tetragonal Al₄Co₃Pt (P4/mmm); r2SCAN; reflectance (450 nm) 39 %; reflectance (550 nm) 44 %; reflectance (633 nm) 45 %; reflectance (650 nm) 45 %
tetragonal Cu₂SmSn₂ (P4/nmm); r2SCAN; reflectance (450 nm) 54 %; reflectance (550 nm) 55 %; reflectance (633 nm) 54 %; reflectance (650 nm) 54 %
tetragonal ReTi₂Zn (P4/mmm); r2SCAN; reflectance (450 nm) 55 %; reflectance (550 nm) 48 %; reflectance (633 nm) 49 %; reflectance (650 nm) 49 %
monoclinic Ge₅La₅Pd₂ (C2/m); r2SCAN; reflectance (450 nm) 47 %; reflectance (550 nm) 45 %; reflectance (633 nm) 46 %; reflectance (650 nm) 47 %